Computed values

- organosilicate glass (SiCOH) with two methyl groups to three Si (modelled as Si27C18O45H54), one NH3 molecule, at one cell's bottleneck, centred 1.82 Å from the nearest atom of the undisturbed glass, closest contact H to H 2.22 Å, at the transition state: r2SCAN+rVV10 (remark: the glass is a bond-switching model) Bader charge of the molecule 0.01 e, longest bond length in the molecule 1.020 Å, largest displacement of an atom of the glass 1.19 Å, strain energy of the glass 0.16 eV
- densified non-crystalline SiO2, one NO molecule, single-cell bottleneck in a ring containing 7 silicon and 7 oxygen atoms, center-to-nearest-atom distance 1.9 Å in the pristine glass, closest approach 2.23 Å between N and O, evaluated at the transition state: r2SCAN+rVV10 (remark: the glass is a bond-switching model; the search can miss sites where the gas takes an electron or reacts; a lower path may be missing) Bader charge of the molecule -0.08 e, share of the free molecule's spin that stays on it 0.96, bond length in the molecule 1.168 Å, largest displacement of an atom of the glass 0.49 Å, strain energy of the glass 1.00 eV